Computed values

compound	system	theory	remark	result
the gas-phase protolysis GeHF3 + HF → GeF4 + H2	-	ωB97X-D3(BJ)	-	reaction entropy ΔSr (298 K, 1 bar) -34.5 J/(mol K); zero-point energy correction to the reaction enthalpy -12.4 kJ mol⁻¹
β-Si₃N₄(101̄0) surface with 4.5 NH₂ groups and 4.5 NH groups per nm²	etch step (*N)3Si(NH2) + HF(g) + H2O(g) → (*N)3SiF + H2O(g) + NH3(g) (HF replacing NH2, with H2O as the proton's relay), 1.32 nm² surface cell	rev-vdW-DF2//r2SCAN+rVV10	not checked against measurements; a better way to the gas may need less	total desorption energy of the two gaseous products 1.06 eV
bare θ-TaN(0001), ending in Ta	F atom (in C5HF6O2; bonded to C; one of 6 alike) of reacted hexafluoroacetylacetone (enol) (split into C5HF6O2 (on Ta) and H (on Ta)), θ = 1.12 nm⁻²	RPBE ΔSCF on r2SCAN+rVV10 geometries	its lab check passed, but had no case like this; the surface is metastable, as it has a lower form; other products may be lower	BE(F 1s) relative to the Fermi edge with single-line experimental calibration 687.09 eV
SiH2OC(CH3)(CHC(CH3)(O)) adsorbed on Ir(100)	-	optB88-vdW//rev-vdW-DF2	the same calculation in rev-vdW-DF2 missed its lab check	formation energy (gas-phase reference states: CH₄, H₂O, SiH₄, H₂) 1.62 eV